First-principles data

Q: What does r²SCAN+U shifted to the HSE06 gap give for Fe3F8·2H2O in #2?
A: The refractive index at long wavelengths is 1.61, the electronic permittivity is 2.58, the refractive index at 589 nm is 1.55, the birefringence at long wavelengths is 0.140, the birefringence at 589 nm is 0.137 and the onset of direct absorption at 1 per μm is 1.34 eV.

Task: estimate the r²SCAN shifted to the HSE06 gap result for RbTiVS4 in #8.
Answer: refractive index at long wavelengths 3.11, electronic permittivity 9.67, refractive index at 589 nm 2.15, birefringence at long wavelengths 1.222, birefringence at 589 nm 0.561 and onset of direct absorption at 1 per μm 1.14 eV

Q: What does r²SCAN+U+rVV10 shifted to the HSE06 gap give for CsCo2InCl8 in #148?
A: The refractive index at long wavelengths is 1.80, the electronic permittivity is 3.24, the refractive index at 589 nm is 1.84, the birefringence at long wavelengths is 0.017, the birefringence at 589 nm is 0.024 and the Abbe number is 29.

Task: estimate the r²SCAN+rVV10 shifted to the HSE06 gap result for MnTh2Se5 in #15.
Answer: refractive index at long wavelengths 2.92, electronic permittivity 8.54, refractive index at 589 nm 3.24, birefringence at long wavelengths 0.079, birefringence at 589 nm 0.120 and onset of direct absorption at 1 per μm 2.43 eV

Q: What does r²SCAN+U+rVV10 shifted to the HSE06 gap give for Fr2MnCl6 in #225?
A: The refractive index at long wavelengths is 1.93, the electronic permittivity is 3.71, the refractive index at 589 nm is 2.09, the onset of direct absorption at 1 per μm is 2.50 eV, the computed onset above band gap is 0.25 eV and the onset of direct absorption at 10 per μm is 2.66 eV.

Task: estimate the r²SCAN+rVV10 shifted to the HSE06 gap result for ordered K0.75Na0.25Te in #71.
Answer: refractive index at long wavelengths 2.17, electronic permittivity 4.69, refractive index at 589 nm 2.38, birefringence at long wavelengths 0.760, birefringence at 589 nm 1.121 and onset of direct absorption at 1 per μm 2.84 eV

Task: estimate the r²SCAN shifted to the HSE06 gap result for CmO(OH) in #11.
Answer: refractive index at long wavelengths 1.96, electronic permittivity 3.84, refractive index at 589 nm 2.00, birefringence at long wavelengths 0.050, birefringence at 589 nm 0.056 and Abbe number 38

Q: What does r²SCAN shifted to the HSE06 gap give for Rb2MgH4 in Pnma?
A: The refractive index at long wavelengths is 1.62, the electronic permittivity is 2.62, the refractive index at 589 nm is 1.66, the birefringence at long wavelengths is 0.004, the birefringence at 589 nm is 0.003 and the Abbe number is 23.